{"formula": "TiSiO4", "sg": "Cmmm", "xc": "PET-OMAD-S (machine-learned potential)", "V/N [Å^3/atom]": 9}
{"formula": "Ag2MnSiS3Se", "sg": "Cm", "xc": "LAK", "remark": "doubtful: it includes the strain energy of another functional's geometry", "ΔHf [eV/atom]": -0.7}
{"formula": "barium silicide (BaSi2)", "sg": "P6/mmm", "case": "+1% uniaxial deformation along [11-20]", "xc": "HSE06 hybrid DFT", "minimum optical phonon frequency ω_min at the Γ point (imaginary modes negative) [1/cm]": -116.8}
{"formula": "Ru3Mo3Al2", "sg": "R32", "xc": "SCAN", "ΔHf [eV/atom]": -0.2}
{"formula": "ScZrRuRh", "sg": "F-43m", "xc": "r2SCAN meta-GGA", "resistivity ρ at 300 K [μΩ cm]": 10}
{"formula": "V2SSeTe2", "sg": "P3m1", "xc": "r2SCAN+rVV10", "density of states within about 0.2 eV of the Fermi energy [states/eV per atom]": 0.666, "electron spin polarization in an energy window around EF [%]": 78.79, "max. atomic spin moment ms [Bohr magnetons]": 1.439}
{"formula": "Ni2CuAl", "sg": "P4/mmm", "xc": "EAM (force field)", "remark": "doubtful: it relaxed to a cell whose proportions differ from the given one's by over 8%", "elastic modulus C44 [GPa]": 48.58, "Poisson's ratio (Voigt–Reuss–Hill average)": 0.289, "longitudinal sound velocity vl (polycrystalline) [km s⁻¹]": 3.934, "transverse sound velocity vt of the polycrystalline aggregate [km s⁻¹]": 2.144, "Debye temperature derived from elastic moduli [K]": 307.1}
{"formula": "RbSc2Cl7", "sg": "Cmmm", "case": "under biaxial strain of -3% in the (001) plane", "xc": "DFT (PBEsol)", "total energy per atom referenced to zero strain [meV/atom]": 16.03, "average in-plane stress (tensile positive) [GPa]": -3.580}
{"formula": "GaAl6As7", "sg": "I-4m2", "xc": "r2SCAN+rVV10", "hole effective mass mh* harmonically averaged over directions [m₀]": 0.252}
{"formula": "MgZn2Ga3", "sg": "Cmmm", "xc": "PBEsol+D3(BJ)", "ΔHf [eV/atom]": -0.1}
{"formula": "Co4HfZrSi4", "sg": "Cmmm", "xc": "DFT-LDA", "V/N [Å^3/atom]": 13}
{"formula": "CoAlSb", "sg": "F-43m", "xc": "RPA@r2SCAN", "ΔHf [eV/atom]": -0.3}